Calculated properties

formula, symmetry, case, theory, atomic volume [Å³ per atom]
hexagonal CaAgGe, P-62m, -, vdW-DF-C09, 21
orthorhombic Ca2SrTi3O9, Amm2, uniaxially strained by -1.5% along [100], PBEsol, 12